Calculated properties

SOGGA gives the (101) face of Pd$_5$Cu$_4$ (I4/mmm, tetragonal) (13.4 Å thick) (remark: doubtful: it includes the strain energy of another functional's geometry) a surface energy of 1.99 J/m2.